Calculations on the removal of one surface atom as SiBr4(g) on rearranged form of bare C54-TiSi2(001), after adsorbing 7.7 Br per nm² (1.57 nm² cell) with rev-vdW-DF2//r²SCAN+rVV10 (remark: not checked against measurements; a rebuilt layer, which a real surface needn't reach; an upper bound; r2SCAN+rVV10's magnetism here may be an artefact) yield an energy cost of removal at the easiest site found, with any ligands abstracted from the surface of 2.43 eV.
With r²SCAN ΔSCF on r²SCAN+rVV10 geometries, we obtain for a C atom (bonded to 3 H and C) of intact adsorbed BuPO3H2 on anatase TiO2(001) hydroxylated to 4.7 terminal OH groups/nm² (coverage 0.78 per nm²) (remark: its lab check passed, but had no case like this; the real surface's full reconstruction is left out) an EB(C 1s) (adsorbate-free surface E_vac = 0, calibrated to one experimental line) of 290.30 eV.
Calculations on an O atom (bonded to 1 Si at 1.66 Å and 2 Hf at 2.14 to 2.44 Å; 1.7 Å from the defect's centre; 0.4 Å into the amorphous HfO2 from the SiO2/HfO2 interface nearest the channel's upper face) at an O vacancy (charge 0; 0.1 Å into the amorphous HfO2 from the SiO2/HfO2 interface nearest the channel's upper face) in a stack of HfO2/SiO2 on Si(001) with HSE06 ΔSCF (remark: atoms' shifts narrowly missed their lab check; one small model of the interface; includes a wider rearrangement of the stack; atoms move off their sites; includes this model's interface dipole) yield an O 1s binding energy shift with respect to the average peak position within the amorphous SiO2 on top of the channel without the defect of -1.08 eV.
With r²SCAN, we obtain for a single interstitial Co atom in a-La2O3 (charge +1, Fermi level at mid-gap, mean over cells' lowest sites) (remark: not checked against measurements; a learned potential made the glass; the glass settled further in some cells) a solution energy referenced to bulk Co of 0.25 eV and a formation energy with μ_Co set to the energy of an isolated Co atom of -4.38 eV.
With r²SCAN ΔSCF on HSE06 geometries, we obtain for an O atom (bonded to 2 Al at 1.80 to 1.88 Å, 1 Ga at 1.86 Å and 1 Zn at 1.99 Å; 4.6 Å from the defect's centre; 0.1 Å into the amorphous Al2O3 from the interface) at an O vacancy (charge +2; 0.2 Å into the amorphous InGa3Zn2O8 from the interface) in a stack of a-Al2O3/a-InGa3Zn2O8 stack (remark: atoms' shifts narrowly missed their lab check; one small model of the interface; includes a wider rearrangement of the stack) an O 1s CLS vs. mean BE inside defect-free a-Al2O3 of 0.84 eV.
With HSE, we obtain for O on N's site with added H near the interface of Si3N4 on the polar faces of Al0.25Ga0.75N (4.1 Å into the Al0.25Ga0.75N from interface 1, the metal face, (0001), of Al0.25Ga0.75N against Si3N4) (remark: one site in one model; shallow levels aren't counted; the passivant doesn't stay bonded at the defect; its depth differs with its charge) a stable charge state q at EF = EV (Al0.25Ga0.75N) of 2 e and a lowest-energy charge state with the Fermi level at the Al0.25Ga0.75N CBM of 0.00 e.
Calculations on the F_O–H_i center in alpha-quartz germanium oxide (charge +1, spin 1/2, about C1 symmetry, nucleus: O with 2 Ge at 1.76 Å, 1.76 Å from the atom with the most spin) with HSE (remark: this charge is never the stable one) yield a principal component of A(¹⁷O) with the smallest absolute value of -36.6 MHz, a ¹⁷O A-tensor eigenvalue of intermediate magnitude of -37.6 MHz, a ¹⁷O principal hyperfine coupling constant (largest in magnitude) of -95.4 MHz and a core correction A1c to the ¹⁷O Fermi-contact hyperfine coupling of 15.2 MHz.
With ωB97M-V/C-PCM//B3LYP-D4, we obtain for the aqueous cleavage of the Si-O bond of Si(CH2NH2)(OH)2-OSiH3 (a cluster model of a low-k film or a silane's monolayer) by acid hydrolysis with H3O⁺ (3 further explicit waters, etchant at 1 mol/L, associative path) (remark: this method missed its lab check; in ωB97M-V/SMD it lies below a neighboring minimum, so is no barrier from that side) a free energy of activation from the separated reactants to the first transition state at 25 °C (Si–O bond formation with 2 hydrogen transfers) of 24.8 kJ mol⁻¹ and a G(TS2) − G(separated reactants) for Si–O bond breaking with H transfer at 25 °C of 26.8 kJ mol⁻¹.
Calculations on the reaction HCHO* → CH2* + O* on Mo(110) precovered with 6.2 I per nm² (1.12 nm² cell) with RPBE//rev-vdW-DF2 (remark: any barrier to entering the layer is left out) yield an apparent activation barrier, referenced to the gas-phase reactant of 0.11 eV.
With r²SCAN on HSE06 geometries, we obtain for the Be_B–H_i center in zinc-blende boron nitride (charge -1, spin 1/2, about C3v symmetry, nucleus: Be with 1 H at 1.49 Å and 4 N at 1.64 to 1.68 Å, part of the defect, 1.49 Å from the atom with the most spin) (remark: this charge is never the stable one) an A_iso(⁹Be) of 3.77 MHz, an axial hyperfine constant (A∥ − a_iso)/2 of the ⁹Be nucleus of -1.39 MHz, a beryllium-9 nuclear quadrupole coupling constant (NQCC) of -0.26 MHz and a N↑ − N↓ in the atom's Voronoi cell of 0.006 electrons.
With HISS, we obtain for the P_C–C_i center in 4H-silicon carbide in #186 (on the quasi-cubic site of C, net spin 1 μB at charge +2 and 0 μB at charge +1, in a metastable form at charge +1) (remark: the pair isn't bound at some charges; such values missed their lab check) a vertical emission energy for recombination of a conduction band electron with the defect in charge state +2 of 1.70 eV, a vertical defect-to-conduction-band transition energy, initial charge +1 of 2.78 eV, a vertical optical emission energy, defect to valence band, charge +1 before capture of 0.90 eV and a vertical photoionization energy for hole emission from charge state +2 of 1.98 eV.
Calculations on a zero-bias junction of FE ZrO2(001) (Pca2_1) with Ti-terminated TiN(111) on both sides (8 cation planes thick, rock-salt TiN strained to fit the film, abrupt single-domain model, polarization counted from cubic fluorite, with 1/2 O added and 1/2 H added for each outermost cation at its top interface, polarized away from the top interface, planes counted from the interface that the polarization points away from) with r²SCAN+rVV10 (remark: not checked against measurements) yield a N(EF) in cation plane 7 of 0.11 per eV per cation and a N(EF) in cation plane 8 of 0.34 per eV per cation.
With r²SCAN+rVV10, we obtain for planar-constrained hexagonal h-ZnO with 4.17% of the cations replaced by Li and 4.17% by Sc (stress-free, one quasi-random Zn44Li2Sc2O48 cell) an O effective coordination number of 4.4 and a mean interatomic distance from O to its bonded neighbors of 2.025 Å.
With ωB97M-V//ωB97X-D3(BJ), we obtain for the product complex of the gas-phase ligand exchange RuF5 + BCl3 → RuClF4 + BCl2F (quartet) (remark: not checked against measurements) a ΔH(298 K) relative to separated reactants of -130.2 kJ mol⁻¹.
Calculations on B_i in tetragonal InAlP2 in #115 with DD-RSH-CAM (remark: a lower state may be missing; a charge may not be stable; this method missed its lab check) yield a trap level Et − Ev (+/0) of 1.56 eV, a trap depth Ec − Et (+/0) of 0.81 eV, a trap level Et − Ev (0/-) of 1.74 eV and a trap depth Ec − Et (0/-) of 0.63 eV.
Calculations on an O atom (bonded to 2 Ga and 1 Zn; 3.25 Å from the defect) at interstitial H (charge -1; as a hydroxyl; nearest metals Ga at 2.3 Å, Ga at 2.5 Å, Ga at 2.6 Å, Zn at 2.7 Å and Ga at 2.9 Å) in amorphous gallium-zinc oxide (5:1 Ga:Zn) with r²SCAN (remark: such values missed their lab check; a learned potential made the glass; metals trap two of the electrons; the sign means little, as η is near 1) yield an oxygen-17 quadrupolar coupling C_Q of 4.27 MHz and a quadrupole asymmetry parameter η of 0.98.
With PBEsol + Boltzmann transport, we obtain for monoclinic Ni3Sn4 in #12 (remark: the same calculation in r2SCAN missed its lab check) an electron–phonon-limited resistivity ρxx(295 K) along a of 18.0 micro-ohm cm, an electron–phonon-limited resistivity ρyy(295 K) along b of 8.68 micro-ohm cm, an electron–phonon-limited resistivity ρzz(295 K) of 16.1 micro-ohm cm, a phonon-limited resistivity at 295 K, xz component of 6.04 micro-ohm cm and a phonon-limited electrical resistivity at 295 K, averaged over directions of 12.0 micro-ohm cm.
Calculations on a Zn atom (neighbours O at 1.92, 1.94 and 2.03 Å; H at 1.77 Å; nearest metal Zn at 2.73 Å; 1.77 Å from the defect) at an O vacancy holding one H (charge +1; as H on metal; the missing O was bonded to 1 In and 3 Zn; nearest metals Zn at 2.0 Å, In at 2.2 Å, Zn at 2.3 Å, In at 3.0 Å and Zn at 3.1 Å) in amorphous indium-zinc oxide (1:1 In:Zn) with LAK ΔSCF on r²SCAN geometries (remark: not checked against measurements; a learned potential made the glass; includes a lasting rearrangement of the glass; without the cell's charged background, about 0.2 eV higher per unit of positive charge) yield a Zn 2p core-level binding energy shift relative to the Zn average in the defect-free film of 0.17 eV.
With GGA-PBEsol, we obtain for a perovskite cell of 8 SrTiO3 units with co-substitution of 2 Sr by Ba and 2 Ti by Zr (one quasi-random cell, stress-free) (remark: not checked against measurements) a ΔE vs. 0.75 SrTiO3 (perovskite) + 0.25 BaZrO3 (perovskite) of 105.1 meV per formula unit.
Calculations on the reaction Cu(P(CH3)3)Cp(g) + 1/2 chd(g) → Cu(s) + 1/2 C6H6(g) + CpH(g) + P(CH3)3(g) (chd: 1,3-cyclohexadiene) with rev-vdW-DF2 (remark: this method missed its lab check, putting depositions too far uphill) yield a reaction energy (electronic) of -0.45 eV, a free energy change of the reaction at 200 °C, 1 bar of each gas of -1.12 eV, a free energy change of the reaction at 300 °C, 1 bar of each gas of -1.24 eV and a free energy change of the reaction at 400 °C, 1 bar of each gas of -1.36 eV.
With r²SCAN+rVV10//rev-vdW-DF2, we obtain for solid Ba(diglyme)2(C2H12B2N)2 (C2H12B2N has SMILES [BH3-][N+]([BH3-])(C)C) (molecular crystal, space group P21/c, 4 formula units per primitive cell) (remark: the same calculation in rev-vdW-DF2 missed its lab check on differences between like compounds) a static-lattice sublimation energy of 187.6 kJ mol⁻¹ and a latent heat of sublimation at 298 K, estimated by subtracting 2RT from the static energy of 182.6 kJ mol⁻¹.
Calculations on the etch step (*Si)SiI3 + HI(g) → *SiH + SiI4(g) (HI breaking the last Si-Si back bond) on slab of Si(111) whose top-layer atoms are each capped with one H (1.15 nm² cell) with r²SCAN+rVV10 yield a zero-point contribution to the adsorption energy of the reactant of 0.02 eV and a zero-point correction ΔE_ZPE to the energy of reaction from isolated reactants to isolated products of 0.07 eV.
With HSE06-D3(BJ)//r²SCAN+rVV10, we obtain for the reaction O-H* + Mg(EtCp)2 → O-Mg(EtCp)* + EtCpH (first ligand exchange) on α-cristobalite SiO2(101) with a single-silanol density of 4.9 nm⁻² (1.63 nm² cell) (remark: not checked against measurements) a reaction energy from separated reactants to separated products of -0.35 eV, an E(separated products) − E(separated reactants) at the best site found of -1.08 eV, an E(adsorbed products before desorption) − E(separated reactants) of -1.44 eV and a desorption energy of the gas-phase product of 1.10 eV.
Calculations on an O vacancy with added 2 H near the interface of SiO2 on Si(001) (model 2) (0.8 Å into the Si from interface 1) with HSE (remark: one site in one model; not checked against measurements) yield a binding energy (positive if bound) relative to 2 separate atoms of interstitial H 7.0 Å into the Si (Fermi level at the VBM of Si) of 1.66 eV, a binding energy (positive if bound) relative to 2 separate atoms of interstitial H 7.0 Å into the Si (Fermi level at mid-gap of Si) of 2.79 eV and a binding energy (positive if bound) relative to 2 separate atoms of interstitial H 7.0 Å into the Si (Fermi level at the CBM of Si) of 2.47 eV.
Calculations on Si3H8* → SiH3SiHSiH3* + H* on δ-Ni2Si(100) (b < a < c), Ni-terminated, 5.7 Cl nm⁻² precoverage (1.05 nm² cell) with harmonic transition-state theory on r²SCAN+rVV10//rev-vdW-DF2 (remark: the same calculation in rev-vdW-DF2 missed its lab check on clean surfaces' barriers; an adsorbed state may be short-lived; it may split as it lands) yield a log10 of the forward rate constant in s⁻¹ at 200 °C of 10.4, a log10 of the forward rate constant in s⁻¹ at 300 °C of 10.7 and a log10 of the forward rate constant in s⁻¹ at 400 °C of 11.0.
With RPBE, we obtain for the rearranged defect that replaces one Al with N in OsAl in Pm-3m (remark: not checked against measurements; may not be converged with the cell's size; may depend on the cell's size; probably only metastable against splitting into two defects) a formation energy relative to that of off-center N on Al's site of -0.05 eV.
Calculations on the recoil ejection of GeCl from the surface of (100)-oriented Si0.5Ge0.5 (2×1 surface reconstruction, termination of 1 Cl/dimer atom) (kick along the outward normal to the group GeCl as a whole, which has 3 Ge-Si bonds to the surface and whose Ge lies 2.09 Å below the highest atom, 1.22 nm² cell at 0 K) with r²SCAN (remark: Bader's method divides the host's own bonds unreliably) yield a net atomic charge from Bader analysis of the Ge atom about to be kicked of 0.22 e and a mean Bader charge on the bonded Si neighbors before the kick of 0.48 e.
With HSE06 ΔSCF on r²SCAN+rVV10 geometries, we obtain for a C atom (in C4H10AlO; bonded to 3 H and Al) of reacted AlMe2(OiPr) (split into C4H10AlO (on Hf and O) and CH3 (on Hf)) on clean m-HfO2(001) (coverage 0.95 per nm²) (remark: not checked against measurements; the surface is metastable, as it has a lower form; other products may be lower) a C 1s XPS chemical shift vs. gas-phase DMAI (its C bonded to 3 H and Al) of -0.57 eV.
With harmonic transition-state theory on RPBE//rev-vdW-DF2, we obtain for the reaction Al(C2H5)3* → Al(C2H5)2* + C2H5* on Al/Cu-terminated η2-CuAl(001) (axes b < c < a) (remark: the saddle has no imaginary mode on a rigid slab) a log10 of the forward rate constant in s⁻¹ at 200 °C of 12.3, a log10 of the forward rate constant in s⁻¹ at 300 °C of 12.3, a log10 of the forward rate constant in s⁻¹ at 400 °C of 12.3, a log10 of the reverse rate constant in s⁻¹ at 300 °C, per site at unit coverages of 7.9 and a log10 of the reactive sticking coefficient at 300 °C of -4.9.
With r²SCAN with half a core hole, we obtain for an O atom (neighbours Zn at 1.90 Å (which has 3 O), In at 2.10 Å (5 O), In at 2.10 Å (6 O)) in reduced-density amorphous InGaZnO4 (ρ = 4.75 g cm⁻³) (defect-free, quenched sample 6, 1 eV broadening, energy scale calibrated to ZnO's measured peak) (remark: not checked against measurements; a learned potential made the glass) an oxygen K-edge photoabsorption cross section at peak 1 of 4 of 1.43 Mb, an absolute height of the 2nd of 4 peaks in the oxygen K-edge absorption spectrum of 0.67 Mb, an O K-edge XAS peak height (absolute cross section, 3rd of 4 peaks) of 0.65 Mb and a cross section at the 4th of 4 maxima in the O K-edge XANES of 0.57 Mb.
Calculations on the reaction Al(CH3)3* → Al(CH3)2* + CH3* on Al/Ir-terminated IrAl(110) precovered with 2.9 PF3 per nm² (1.02 nm² cell) with rev-vdW-DF2 (remark: this method puts whole depositions too far uphill; a bond is so stretched that an adsorbate may be little more than its pieces; an adsorbed state may be short-lived) yield a ΔE of reaction with adsorbates at infinite separation of -0.62 eV.
Calculations on a single interstitial Re atom in a-W50Si20N30 (relaxed from the largest voids, mean over sites) with PBEsol on r²SCAN geometries (remark: the same calculation in r2SCAN missed its lab check; a learned potential made the glass; a lower path may be missing; single hops understate the barrier to diffusion) yield a minimum migration energy for one hop of 1.59 eV.